DFT results

InPt$_{4}$Ba (space group F$\bar{4}$3m, no. 216) by MS-PBEl => V/N 19.3 A^3/atom
AlNaSTe (space group I2$_{1}$2$_{1}$2$_{1}$, no. 24) by r2SCAN => calculated density 3.192 g/cm3, mean nearest-neighbor separation 2.498 Å, cell parameter a 6.448 Å, cell parameter along the b axis 6.874 Å, length of lattice vector c 9.841 Å, mean Na–neighbor distance (4 nearest neighbors) 2.976 Å
Zn$_{2}$SnPbTe$_{4}$ (space group I$\bar{4}$, no. 82) by HSE12+SOC => V/N 36.7 A^3/atom
In2SnTeO8 (space group Cmmm), at 6 GPa by rev-vdW-DF2 => calculated energy band gap 0.68 eV
SrYNO (space group P4/mmm) by SevenNet-0 (machine-learned potential) (remark: without LO-TO splitting) => maximum zone-center phonon frequency (no LO-TO splitting) 359 cm⁻¹
GaKGeSe$_{4}$ (space group I$\bar{4}$, no. 82) by PBEsol (remark: doubtful) => m$_{e}$* 0.34 mₑ
NaMnSb (space group P4/nmm), -1.5% uniaxial strain along [100], other dimensions held by r2SCAN => calculated energy band gap 1.06 eV
Mg$_{2}$TaHf (space group P4/mmm, no. 123) by PET-OMat-S (machine-learned potential) => K$_{0}$ 82 GPa
RuTaWV (space group F$\bar{4}$3m, no. 216) by r2SCAN (remark: doubtful) => mean magnitude of the group velocity on the Fermi surface 3.036 10⁵ m/s
wolframite-type indium orthovanadate, +3% biaxial strain in the (001) plane, other dimensions held by HSE06 => calculated energy band gap 2.97 eV
Pt$_{5}$W (space group P$\bar{6}$2m, no. 189), at 1.5 GPa by CHGNet 0.3.0 (machine-learned potential) (remark: without LO-TO splitting) => maximum zone-center phonon frequency (no LO-TO splitting) 141 cm⁻¹
BaSrTe2 (space group P4/mmm) by r2SCAN => V/N 41.1 A^3/atom